First-principles data

compound; space group; case; theory; remark; result
adsorbate-free Cu(111); -; "C atom (bonded to H and 2 C, and to Cu of the surface; one of 4 alike) of intact adsorbed CpH, coverage 1.14 × 10¹⁴ cm⁻²"; PBEsol ΔSCF on r2SCAN+rVV10 geometries; not checked against measurements; core-level C 1s binding-energy shift (relative to C bonded to H and 2 C in gaseous CpH, 1.35 and 1.49 Å from its heavy neighbours, after adding the adsorbate-free surface's work function) -1.07 eV
the gas-phase protolysis AlCl3 + HCOOH → Al(HCOO)Cl2 + HCl; -; -; ωB97M-V//ωB97X-D3(BJ); this method missed its lab check on activation energies; enthalpy barrier at 298 K with respect to the free reactants on the singlet potential energy surface -32.0 kJ mol⁻¹
In-Ga-Zn oxide (amorphous, 1:3:6 metal atomic ratio); -; "O atom (bonded to 1 Ga and 3 Zn; 2.00 Å from the defect) at interstitial H (charge -1; as a hydroxyl; nearest metals Zn at 2.3 Å, Zn at 2.4 Å, Ga at 2.4 Å, Zn at 2.7 Å and Zn at 2.9 Å)"; r2SCAN; "not checked against measurements; a learned potential made the glass; metals trap two of the electrons, and in HSE06 such forms are almost never as stable as charge +1; without the cell's charged background, about 0.2 eV higher per unit of positive charge; with the core hole its sign may differ"; "O 1s XPS binding energy shift (initial-state approximation) referenced to the mean of all O sites in the defect-free film 0.12 eV; initial-state oxygen 1s core-electron binding energy minus that of the same atom without the defect -0.03 eV"
bixbyite indium oxide; -; Ca at the In position (Ca_In), 1 × 10²⁰ cm⁻³ defects in the -1 charge state on C2 indium sites, excluding phonon scattering by free carriers; r2SCAN + T-matrix and Boltzmann transport; this method missed its lab check on dopants that give free carriers; "average phonon-defect scattering rate at 0.5 THz due to the mass difference only 0.0065 ns⁻¹; average phonon-defect scattering rate at 1 THz due to the mass difference only 0.098 ns⁻¹; average phonon-defect scattering rate at 1.5 THz due to the mass difference only 0.48 ns⁻¹; average phonon-defect scattering rate at 2 THz due to the mass difference only 1.5 ns⁻¹; average phonon-defect scattering rate at 3 THz due to the mass difference only 7.4 ns⁻¹; average phonon-defect scattering rate at 4 THz due to the mass difference only 28 ns⁻¹"
amorphous In-Ga-Zn oxide (In:Ga:Zn = 1:1:2); -; "Ga atom (with a share of the trapped electrons; neighbours O at 1.89, 1.92 and 1.93 Å; nearest metal Ga at 2.47 Å; 1.39 Å from the defect) at an O vacancy (charge 0; the missing O was bonded to 2 Ga and 1 Zn; nearest metals Ga at 1.4 Å, Ga at 1.4 Å, Zn at 2.1 Å, In at 3.1 Å and Zn at 3.2 Å)"; HSE06 ΔSCF on r2SCAN geometries; "not checked against measurements; a learned potential made the glass"; Ga 2p core-level shift (CLS) from the mean Ga binding energy in the pristine film 0.11 eV
alpha-Al2O3; R-3c; Fe on Al's site, neutral, 5 unpaired electrons; r2SCAN; -; Fe displacement from the ideal lattice site 0.08 Å
clean tungsten (110) surface; -; "reaction Mo(CO)6 → Mo(CO)5* + CO* at a full inhibitor layer of pyrrole (bound by pyrrole → C4H4N* + ½ H2; 4.7 per nm²), less one molecule per cell,, in-plane cell area 1.48 nm²"; optB88-vdW//r2SCAN+rVV10; not checked against measurements; reaction energy from the separated reactants to the adsorbed products -1.46 eV
the gas-phase ligand exchange TaBr5 + Si2H6 → TaHBr4 + SiH3SiH2Br; -; -; ωB97X-D3(BJ); -; "distance between the Ta and Br atoms of the reacting bond in the first reactant 2.46 Å; Ta–Br Mayer bond order in the first reactant (reacting bond) 1.15; q(Ta) (Hirshfeld, reactant 1) 0.48 e; separation between the Si and H atoms of the second reactant's reacting bond 1.49 Å; BO_Mayer(Si–H) of the reacting bond in reactant 2 0.95; Hirshfeld stockholder charge on the Si atom where the second reactant reacts 0.2 e"